compound & method & remark & κAF at 300 K [W/mK] & 300 K thermal diffusivity [mm²/s] \\
\hline
amorphous Ge₃₂Sb₃₄Te₃₄ (at.%) & r2SCAN+rVV10 & a learned potential made the glass; this method failed its lab check; its conductivities tend to be low & 0.158 & 0.123 \\
amorphous SnO₂–In₂O₃–GeO₂ (68.6 mol% SnO₂, 18.3 mol% In₂O₃, 13 mol% GeO₂) & r2SCAN+rVV10 & a learned potential made the glass; this method failed its lab check; its conductivities tend to be low & 0.772 & 0.317 \\